| crystal | space group | functional | ΔEf [eV per atom] |
|---|---|---|---|
| Li₂RaSiS₄ | I4̄2m | DFT-r2SCAN | -1.57 |
| Ag₄Cu | P4/nmm | PET-OMat-S (machine-learned potential) | 0.04 |
| BeCdSi₂P₄ | I4̄ | DFT-r2SCAN | -0.32 |
| ZrMoSi | Pnma | MACE-MPA-0 (machine-learned potential) | -0.74 |